HSE06 run on AlZn2Pt5 (Pbam) (remark: doubtful: it includes the strain energy of another functional's geometry) finished: E_form = -0.78 eV/atom